Calculated properties

DFT-r2SCAN predicts that KSrRhH6 (F-43m) (+3% biaxial strain in the (110) plane) (remark: without LO-TO splitting) has a top optical phonon of 1891 cm⁻¹.